Simulation summary

Mg4Sc6HfZr in I4/mmm, No. 139 (+2% (001) biaxial strain) was studied in GGA-PBEsol, where its V/N equals 23.1 Å^3/atom.